According to ωB97M-V/SMD//B3LYP-D4, the first transition state in the aqueous cleavage of the Si-Si bond of SiH3-SiH3 (a cluster model of silicon) by H2F3⁻ (3 further explicit waters, etchant at 1 mol/L, associative path; at this point: Si-F forms and 2 H transfers) has a Si-Si Wiberg bond order (bond to the leaving group) of 0.91, an intrinsic atomic orbital charge on the central Si of 0.55 e, an intrinsic atomic orbital charge on the leaving Si of 0.28 e and a Si-F Wiberg bond order (forming bond) of 0.18.

According to ωB97M-V//ωB97X-D3(BJ), gaseous HfCpCl (name: chloro(cyclopentadienyl)hafnium) (remark: a ground state's spin is unsure; spin-contaminated) has an electronic energy of the triplet relative to the singlet of 0.25 eV.

At the r²SCAN ΔSCF on r²SCAN+rVV10 geometries level, an F atom (bonded to W; one of 2 alike) of intact adsorbed WF6 on bare MgO(100) (coverage 0.71 per nm²) (remark: not checked against measurements; a bond of the surface opens; less sure, as electrons probably drifted into a level that the hole pulls down) shows a core-level F 1s binding-energy shift (relative to F bonded to W in gaseous WF6) of -3.67 eV and a final-state (screening) part of the F 1s shift (relative to F bonded to W in gaseous WF6) of -1.51 eV.

According to r²SCAN+rVV10, wurtzite GaN with 12.5% Ca on the cation sublattice compensated by V_N on 4.17% of N sites (stress-free, one quasi-random Ga42Ca6N46 cell) has a mean Bader charge of Ga of 1.63 e, a mean Bader charge of Ca of 1.43 e and a mean Bader charge of N of -1.68 e.

At the harmonic transition-state theory on r²SCAN+rVV10//rev-vdW-DF2 level, *Mo(HF)NF → *MoNF + *HF on β-Mo2N(001) (Mo/N-terminated) (remark: the same calculation in rev-vdW-DF2 missed its lab check on barriers; no saddle, as the path falls straight to the products) shows a log10 of the forward rate constant in s⁻¹ (200 °C) of 11.2, a log10 of the forward rate constant in s⁻¹ (300 °C) of 11.5 and a log10 of the forward rate constant in s⁻¹ (400 °C) of 11.7.

According to r²SCAN, wurtzite Al0.75Sc0.25N with 18.8% Be on the cation sublattice compensated by V_N on 6.25% of N sites (stress-free, one quasi-random Al27Sc12Be9N45 cell, lowest unconstrained path found for polarization reversal in 48 formula units) (remark: not checked against measurements) has a switching barrier of 35.6 meV per formula unit.

At the r²SCAN+rVV10 level, monoclinic HfO2 (P21/c) alloyed with La and Ta at 6.25% and 6.25% of the metal sites, respectively (clamped to the polar phase's (001) plane at +2% biaxial strain, in its own lowest orientation, one quasi-random Hf28La2Ta2O64 cell) shows an effective coordination number of La of 6.6, a mean bond length of La of 2.349 Å, an effective coordination number of Hf of 6.6, a mean bond length of Hf of 2.125 Å, an effective coordination number of Ta of 6.3 and a mean bond length of Ta of 2.035 Å.

According to PBEsol ΔSCF on r²SCAN+rVV10 geometries, a surface Rh atom (bonded to 9 Rh, and to S of the adsorbate; 0.1 Å above the adsorbate-free surface's top heavy atom) beside reacted H2S (split into S (on Rh) and 2 × H (on Rh)) on bare Rh(111) (coverage 1.01 per nm²) (remark: other products may be lower) has a core-level Rh 3d5/2 binding energy (from the Fermi level, calibrated to one measured line) of 307.11 eV and a core-level Rh 3d5/2 binding-energy shift (relative to the substrate's own line) of -0.11 eV.

According to r²SCAN+rVV10, a surface Ru atom (bonded to O and 9 Ru, and to C of the adsorbate; 1.1 Å below the adsorbate-free surface's top heavy atom) beside the adsorbed product of the step Pt(MeCp)Me3 → C9H15Pt* + H* (Pt(MeCp)Me3 dissociates at a C-H bond of the ring's methyl) on Ru(0001) with one hcp-bound O atom per four top-layer Ru atoms (2×2 periodicity) (coverage 0.99 per nm²) (remark: the product may have lower forms) has a bond length Ru-O of 2.02 Å, a shortest bond length Ru-Ru of 2.56 Å, a longest bond length Ru-Ru of 2.86 Å and a bond length Ru-C (to the adsorbate) of 2.57 Å.

According to r²SCAN+rVV10 with HSE06 band edges, a B interstitial defect in 3R-molybdenum disulfide (space group R3m, no. 160) (remark: a lower state may be missing; a charge may not be stable) has a zero phonon line (electron capture at charge 0) of 0.72 eV, a relaxation energy (electron capture at charge 0) of 0.05 eV and an emission width at 300 K (electron capture at charge 0) of 0.12 eV.

At the HSE06 on r²SCAN geometries level, a Zn atom (neighbours O at 1.85, 1.91 and 2.00 Å; nearest metal Ga at 2.87 Å; 1.99 Å from the defect) at an O vacancy (charge +1; the missing O was bonded to 2 In, 1 Ga and 1 Zn; nearest metals Ga at 1.6 Å, Zn at 2.0 Å, In at 2.1 Å, In at 2.5 Å and Zn at 3.3 Å) in melt-quenched amorphous InGaZnO4 (quench rate 3 K/ps) (remark: a learned potential made the glass; this form is never the stable one in HSE06) shows a net s spin on the atom (in its PAW sphere) of 0.012 electrons, a net p spin on the atom (in its PAW sphere) of 0.035 electrons and a net d spin on the atom (in its PAW sphere) of 0.017 electrons.

According to RPBE//r²SCAN+rVV10, the etch reaction GaF3(s) + 3 Hacac(g) → Ga(acac)3(g) + 3 HF(g) of crystalline GaF3 (space group R-3c) (remark: only r2SCAN+rVV10 has a lab check's verdict) has an overall reaction energy per atom removed of 0.98 eV.

According to HISS, a substitutional Sc impurity in diamond cubic silicon (space group Fd-3m, no. 227) (net spin 1 μB at charge 0 and 0 μB at charge -1) (remark: this method missed its lab check) has a transition level above valence band (0/-1) of 0.48 eV and a transition level below conduction band (0/-1) of 0.94 eV.

At the rev-vdW-DF2 level, an ordered monolayer of the thiol C2H6S (R-SH → RS* + ½ H2, R = ethyl) on bare Co(0001) (4.76 molecules per nm², 1 per cell) shows a mean number of bonds to the surface of 3 per molecule and a mean bond length from the molecule's S to the surface's Co of 2.24 Å.

According to a collision-limit estimate on ωB97M(2)//PBE0-D3(BJ), the gas-phase reaction V(OH)4 → V(OH)3 + OH (remark: not checked against measurements) has a log10 of an upper bound on the high-pressure rate constant in s⁻¹ (200 °C) of -24.2, a log10 of an upper bound on the high-pressure rate constant in s⁻¹ (300 °C) of -16.6 and a log10 of an upper bound on the high-pressure rate constant in s⁻¹ (400 °C) of -11.3.

According to PBEsol + a wind-force scattering model, the vacancy-mediated Al self-diffusion jump in Al5Mo (space group R-3c, no. 167) (2.71 Å jump with fractional vector 0.34, 0, 0.08, from the 12c Al site to the 18e Al site) (remark: the same calculation in r2SCAN missed its lab check; the calculated sign isn't robust; its sign is often wrong in transition metals) has an electron-wind coefficient K, the wind's effective charge times the resistivity (negative if pushed along the electron flow) (current along the jump) of -14 μΩ cm.